First-principles data

Within HSE06, caesium silver bismuth chloride double perovskite (space group Fm-3m) is found to have a formation enthalpy of -1.44 eV per atom.